Calculated properties

Within hybrid DFT (HSE06), MgLa3O in Pmmm, orthorhombic is found to have a calculated band gap of 0.00 eV.